| Compound | Case | Functional | Remark | E_seg,min (from a bulk Ir substitutional site, negative if bound) [eV] |
|---|---|---|---|---|
| Cl segregated at the Σ3 (111)[1-10] symmetric tilt grain boundary in fcc Ir | 1 solute atom per 0.77 nm² | RPBE | the same calculation in r2SCAN missed its lab check | -0.16 |
| Si at the coincidence interface of Ir(111) with Si-terminated 3C-SiC(111) | one solute atom per 0.77 nm², matched at 4:3 surface cells, rotated by 30°, SiC strained by 1.9% and 1.9% | r²SCAN | not checked against measurements; an idealized interface, with no sites tried inside the SiC | -0.68 |
| Ru at the Ir/TiN coincidence phase boundary with (111) planes facing each other and Ti-terminated TiN | 1 solute per 1.02 nm², 16:13 surface unit cell match, twist angle 13.9°, TiN strain 0.8% and 0.8% | r²SCAN | not checked against measurements; an idealized interface, with no sites tried inside the TiN | 0.04 |
| copper at the coincidence-lattice interface of iridium (111) with the tantalum-terminated (0001) face of WC-type TaN | 1 solute per 1.02 nm², 16:13 surface unit cell match, twist angle 13.9°, TaN strain 2.7% and 2.7% | r²SCAN | not checked against measurements; an idealized interface, with no sites tried inside the TaN | -0.28 |